DFT results

SnO model cluster Sn(OH)-OSnOH at the first transition state of its tin–oxygen bond cleavage by H3PO4 in aqueous medium, 3 further explicit waters, etchant at 1 mol/L, a path on which the metal first binds the new group; at this point: Sn-O forms; B3LYP-D4/C-PCM; distance between the central Sn and the leaving O: 2.169 Å; magnitude of the imaginary frequency ν‡: 47 1/cm; length of the forming Sn–O bond: 2.997 Å; bond angle between the attacking and departing groups: 60 deg
the second intermediate in the aqueous cleavage of the Sn-O bond of SnF3-OSi(OH)3 (a cluster model of a silicate of Sn) by HCl, 3 further explicit waters, etchant at 1 mol/L, its parts already together, a path on which the metal first binds the new group; at this point: with the bond whole and a new group other than water on the metal; B3LYP-D4/C-PCM; distance between the central Sn and the leaving O: 2.164 Å; d(Sn–Cl) of the new bond: 2.380 Å; angle between the newly bound group and the leaving group at the reaction center: 92 deg
intermediate in the aqueous cleavage of the Sn-O bond of Sn(CH3)(OH)2-OSn(OH)2CH3 (a cluster model of a tin-oxo resist) by HO2⁻ (keeping its O-O bond), 3 further explicit waters, etchant at 1 mol/L, a path on which the metal first binds the new group; at this point: with the bond whole and a new group other than water on the metal; B3LYP-D4/C-PCM; distance between the central Sn and the leaving O: 2.090 Å
the second intermediate in the aqueous cleavage of the Sn-O bond of SnF3-OSi(OH)3 (a cluster model of a silicate of Sn) by HF, 3 further explicit waters, etchant at 1 mol/L, a path on which the metal first binds the new group; at this point: with the bond whole and a new group other than water on the metal; B3LYP-D4/C-PCM; distance between the central Sn and the leaving O: 2.123 Å
the second intermediate in the aqueous cleavage of the Sn-O bond of SnF3-OSi(OH)3 (a cluster model of a silicate of Sn) by H3PO4, 3 further explicit waters, etchant at 1 mol/L, a path on which the metal first binds the new group; at this point: with the bond whole and a new group other than water on the metal; B3LYP-D4/C-PCM; distance between the central Sn and the leaving O: 2.177 Å